Simulation summary

ZnO, nitrogen interstitial (N(i)), M_tot = 1 μ_B at q = +2, M_tot = 2 μ_B at q = +1, metastable state at q = +2 by DD-r²SCAN (remark: one charge is never the lowest (negative U); such values missed their lab check) -> vertical emission energy if radiative (electron capture at charge +2) 1.57 eV, vertical photoionization energy (hole release from charge +2) 1.78 eV
isolated O⁰–Cd⁰ atom pair, lowest state found, impact parameter b = 0, vs. Ecm by scalar-relativistic r²SCAN (remark: not checked against measurements) -> distance of closest approach (at 1 eV) 1.566 Å, distance of closest approach (at 3 eV) 1.476 Å, distance of closest approach (at 10 eV) 1.315 Å, distance of closest approach (at 30 eV) 1.120 Å, distance of closest approach (at 100 eV) 0.876 Å, distance of closest approach (at 300 eV) 0.663 Å
α-quartz GeO2 (P3121), vacancy of O, charge +1, spin 1/2, about C1 symmetry, nucleus: Ge with 4 O at 1.70 to 1.92 Å, part of the defect, 4.39 Å from the atom with the most spin by DFT-HSE06 (remark: this charge is never the stable one; the isotropic part lacks core polarization) -> isotropic ⁷³Ge hyperfine coupling a -0.05 MHz, axial ⁷³Ge hyperfine coupling b (A∥ = a + 2b) -0.04 MHz
cyclo[CH(CH2CH3)CH2CH2CH2CH2CH2]* → cyclo[C(CH2CH3)CH2CH2CH2CH2CH2]* + H* on Ru(10-11) by RPBE//rev-vdW-DF2 -> energy of the transition state relative to the gas-phase reactant 1.70 eV
t-phase ZrO2 (space group P42/nmc) with 6.25 cation% In and 6.25 cation% Ta, cell and ions relaxed to zero stress, single Zr28In2Ta2O64 SQS cell by DFT-r2SCAN (remark: not checked against measurements) -> mean optical permittivity 5.06
amorphous In-Zn oxide (In:Zn = 1:3), O atom (bonded to 1 In and 3 Zn; 3.25 Å from the defect) at interstitial H (charge +1; as a hydroxyl; nearest metals Zn at 2.2 Å, Zn at 2.3 Å, In at 2.7 Å, In at 2.8 Å and Zn at 2.9 Å) by DFT-r2SCAN (remark: not checked against measurements; a learned potential made the glass; without the cell's charged background, about 0.2 eV higher per unit of positive charge; with the core hole its sign may differ) -> initial-state O 1s binding-energy shift (relative to its element's mean in the defect-free film) 0.41 eV, initial-state O 1s binding-energy shift (relative to the same atom without the defect) 0.02 eV
reaction SiH* → H* + Si* on Si-terminated HfSi(210) (axes b < c < a) by r²SCAN+rVV10//rev-vdW-DF2 (remark: not checked against measurements) -> reaction energy (each species adsorbed separately) -0.16 eV
reaction Al(C2H5)(EtCp)* → Al(C2H5)* + (EtCp)* on Al/Ni-terminated NiAl(110) by rev-vdW-DF2 (remark: this method puts whole depositions too far uphill) -> reaction energy (each species adsorbed separately) -0.04 eV
substitutional Mo atom in the top layer of Cu(111) by r²SCAN+rVV10 on rescaled rev-vdW-DF2 geometries (remark: the same calculation in rev-vdW-DF2 missed its lab check on pure metals; magnetic, but relaxed without spin) -> substitution energy (Mo taken from solid Mo, Cu returned to solid Cu) 2.37 eV, segregation energy (from the like site 4.1 Å deep, negative if this site is favored) 0.35 eV
adsorbed IrF3 on Ir(211) by rev-vdW-DF2 (remark: this method missed its lab check; some starts fell apart, so it may be short-lived) -> adsorption energy (negative if bound) -4.56 eV, formation energy (against Ir(s), HF(g) and H2(g)) 0.98 eV
amorphous InGaZnO4, O atom (bonded to 2 In and 1 Zn; 3.80 Å from the defect) at interstitial H (charge +1; as a hydroxyl; nearest metals Ga at 2.3 Å, Ga at 2.4 Å, Zn at 2.6 Å, Zn at 2.6 Å and Ga at 2.9 Å) by LAK on r²SCAN geometries (remark: such values missed their lab check; a learned potential made the glass) -> quadrupole coupling C_Q of ¹⁷O 3.12 MHz
otherwise H-covered Si(001)-2×1, with one Ge atom just under the site, reaction Si2H6(g) → SiH3* + SiH3* (dissociative adsorption) at the two atoms of one dimer (bare Si and bare Si), 2.36 nm² cell by HSE06-D3(BJ)//r²SCAN+rVV10 (remark: not checked against measurements) -> adsorption energy before reaction (negative if bound) -0.64 eV, reaction energy (from the separated reactants to the product) -2.86 eV
bare Pt(111), MoOCl4 adsorbed, 1.07 nm² cell by optB88-vdW//r²SCAN+rVV10 (remark: not checked against measurements; its electronic state is in doubt) -> molecular adsorption energy (negative if bound) -1.81 eV
Ce-doped polar orthorhombic HfO2 (Pca2₁) with Ce on 6.25% of cation sites, ε_biax = -2%, (111) film, one Hf30Ce2O64 SQS, monodomain, axes: 1 long, 3 along P (P = 0 in fluorite) by DFT-r2SCAN (remark: not checked against measurements) -> elastic constant C44 96 GPa, elastic constant C55 95 GPa, elastic constant C66 137 GPa
α-cristobalite SiO2(101) slab bearing 4.9 single silanols (≡Si-OH) per square nanometer of surface, band of the Si-O stretch of O bonded to In and Si (one mode per cell) at the reacting site after the step O-H* + InMe3 → O-InMe2* + CH4, in-plane cell area of 1.6 nm² by DFT-PBEsol (remark: not checked against measurements; the product may have lower forms; rough, from few k-points) -> infrared intensity (per cell, summed over both in-plane directions) 130 km/mol
monoclinic HfO2 (#14), tungsten replacing hafnium (W(Hf)), charge +1, spin 1/2, about C1 symmetry, nucleus: Hf with 7 O at 2.03 to 2.24 Å, 3.3 Å from the atom with the most spin by PBEsol on HSE06 geometries -> net spin on the atom (in its Voronoi cell) 0.002 electrons
gaseous IrO2I2⁺, singlet, rearranged, cation of: diiododioxoiridium by ωB97X-D3(BJ) -> zero-point energy 0.209 eV, lowest harmonic wavenumber 54 cm-1, highest harmonic wavenumber 1124 cm-1
monoclinic AuAl (#11), Al_Au–V_Au defect complex, cell_angle_beta 92 by DFT-r2SCAN (remark: this method missed its lab check on diffusion in compounds; a lower path may exist) -> migration barrier (along b) 0.72 eV, activation energy of diffusion, formation plus migration (along b, stoichiometric crystal at 300 °C) 2.17 eV, migration barrier counted from the lowest metastable state on its path (along b) 0.65 eV
the gas-phase dissociative ionization e⁻ + ZrMeF → ZrF + CH3⁺ + 2 e⁻ by CCSD(T)//ωB97X-D3(BJ) (remark: not checked against measurements; a ground state's spin is unsure) -> thermochemical threshold energy at 0 K 12.56 eV
W(110) (clean) vs. a-SiO2 (4.1 OH nm⁻²), initial uptake of trichloro(cyclopentadienyl)hafnium after the inhibitor bis(dimethylamino)dimethylsilane (100 Pa; a full layer wherever it stays), gas-phase precursor at a pressure of 10 Pa by transition-state theory on r²SCAN+rVV10 (no better than guessing on published processes) (remark: this method missed its lab check on sticking probabilities; first steps on ideal surfaces, not a film's selectivity; one patch of a glass that a learned potential made; the slab has a lower form; this approach missed its lab check on selectivity; uptake on SiO2 may be too high; uptake on W(110) may be too high) -> log10 of the uptake rate on W(110) over that on SiO2 (250 °C) -4.7, log10 of the uptake rate on W(110) over that on SiO2 (350 °C) -3.8
reaction Al(Me-amd)* → Al* + Me-amd* on Al-terminated RuAl(100), Me-amd: N,N'-dimethylacetamidinate by RPBE//rev-vdW-DF2 -> activation barrier from the adsorbed reactant 0.02 eV
individual Fe atom on a free-standing 1H-MoTe2 monolayer in which O occupies one Te site of the upper Te plane by rev-vdW-DF2 on r²SCAN+rVV10 geometries (remark: the same calculation in r2SCAN+rVV10 missed its lab check) -> binding energy (at its deepest site, against the free atom, positive if bound) 2.91 eV, energy relative to the free atom (at the transition state for passing through) -1.88 eV, energy relative to an adatom on the pristine sheet (at its deepest site) -1.43 eV, energy relative to an adatom on the pristine sheet (at the transition state for passing through) -0.39 eV
hexagonal La2O3 (#164), scandium replacing lanthanum (Sc(La)), lowest-energy configuration for each charge state by DFT-HSE06 (remark: not checked against measurements) -> relaxation volume (charge -1, Fermi level at the valence band top) -2.3 Å³, relaxation volume (charge -1, Fermi level at the conduction band bottom) -3.1 Å³
monoclinic ZrO2 (#14), hydrogen–vacancy defect pair (H(i)–V(O)), charge -2, spin 1/2, on the O site with 4 Zr at a mean 2.21 Å, about C1 symmetry, nucleus: Zr with 6 O at 2.08 to 2.27 Å, 3.44 Å from the atom with the most spin by DFT-HSE06 (remark: hardly checked against measurements for such a metal; much of the isotropic part may be the PAW potential's error; the isotropic part is numerically unsure by about 3 MHz; the orbital term is left out, and may be large; the isotropic part lacks core polarization) -> isotropic ⁹¹Zr hyperfine coupling a -26.5 MHz